DFT results

[GGA-PBEsol] BeCuInSe3 (space group Cm, #8): V/N = 21.5 Å³/atom
[r²SCAN+D3(BJ)] BiS3Sb (space group Pmn21, #31): V/N = 24.9 Å³/atom